AlGaLaZn2 (Imm2) (-0.5% biaxial strain parallel to (001)) was studied in v2-sregTM, where its theoretical band gap equals 0.0 eV.
IrLaPb2 (Cmcm) was studied in HSE06, where its density of states within about 0.2 eV of the Fermi level equals 0.402 states/eV per atom.
Within PET-MAD-S 1.6 (machine-learned potential), HgS5SeZn5 (P3m1) (remark: without LO-TO splitting) is found to have a top optical phonon of 337 cm⁻¹.
Within PET-MAD-S 1.6 (machine-learned potential), Nb10Pb7 (P-31m) (-2.4% biaxial strain parallel to (0001)) is found to have a volume of 21 Å³ per atom.
Within PBEsol, ordered Ba2Sr0.5Ca0.5NBi (Cmmm) is found to have a shear modulus (Hill average) of 30.53 GPa, a Young's modulus (Hill average) of 74.04 GPa, a Poisson's ratio (Hill average) of 0.213, a longitudinal speed of sound in a polycrystal of 3.695 km/s, a transverse speed of sound in a polycrystal of 2.232 km/s and an elastic Debye temperature of 235.3 K.
Zr4Ni4Si3Ge (Pm) was studied in r2SCAN, where its volume equals 15 Å³ per atom.
Within N12, ScBiO3 (C2/m) is found to have an energy of formation of -2.3 eV per atom.
Cu2Ga4Pd2Y3 (Cm) (+4.5% biaxial strain parallel to (001)) was studied in r2SCAN, where its density of states within about 0.4 eV of the Fermi level equals 0.544 states/eV per atom, its energy relative to the unstrained cell equals 23.46 meV/atom and its mean in-plane stress, positive in tension equals 4.428 GPa.